## AcLi$_{2}$OP (Cmcm)
r²SCAN results
formation energy: -1.87 eV/atom

## LiSrLaS3 (Pnma)
r²SCAN results
formation energy: -2.26 eV/atom

## K2CdNp3O12 (P-1)
r2SCAN+U results
formation energy: -2.43 eV/atom

## CuLaPdSn$_{2}$ (P4/nmm)
r²SCAN results
formation energy: -0.69 eV/atom

## Sc$_{3}$Zr$_{8}$ (C2/m)
r²SCAN results
formation energy: 0.06 eV/atom

## CH$_{4}$CsN$_{3}$ (Pnma)
r2SCAN+rVV10 results
formation energy: -0.41 eV/atom

## Br$_{4}$Cs$_{2}$Pu (I4/mmm)
r2SCAN+U results
formation energy: -1.98 eV/atom

## La$_{4}$MgSn$_{12}$ (Im-3m)
r²SCAN results
formation energy: -0.50 eV/atom